DFT results

| formula | space group | system | method | remark | result |
|---|---|---|---|---|---|
| MgCd3O4 | Pmmm | - | LDA | - | average DOS within approximately ±0.4 eV of the Fermi level 0.130 states/eV per atom |
| Pd5Sn2 | C2/c | - | HSE06 | - | average DOS within approximately ±0.4 eV of the Fermi level 0.277 states/eV per atom |
| TaAu5 | P4/mmm | - | HSE06 | doubtful: it includes the strain energy of another functional's geometry | E_f -0.03 eV per atom |
| Ta3NbSe3S3 | Pm | - | HSE06 | - | average DOS within approximately ±0.4 eV of the Fermi level 0.291 states/eV per atom; E_mix (ref. Nb4Se3S3 and Ta4Se3S3, both Pm) -8.472 meV per atom |
| In2TeS4 | I4/m | - | r2SCAN | - | a-axis lattice constant 7.421 Å; lattice parameter c 6.797 Å |
| M'-YTaO4 | P2/c | Sc_Ta, 1-in-4 replacement | N12 | - | cell spin magnetic moment 2 Bohr magnetons; largest on-site spin moment 0.572 Bohr magnetons |
| Ta2S3 | P21/m | - | PBEsol | - | average DOS within approximately ±0.2 eV of the Fermi level 0.395 states/eV per atom; Voigt–Reuss–Hill shear modulus 60.56 GPa; polycrystalline Young's modulus (Hill) 153.4 GPa; Voigt-Reuss-Hill Poisson ratio ν_VRH 0.267; longitudinal sound speed in the polycrystalline material 4.624 km/s; polycrystalline transverse sound velocity 2.607 km/s |
| Pt4Ni3Al2 | C2/m | v_Ni^{0} (next to 4 Al and 8 Pt), 36 atoms per supercell, pure elements as reference | r2SCAN+rVV10 | doubtful: it includes the strain energy of another functional's geometry | formation enthalpy 0.23 eV |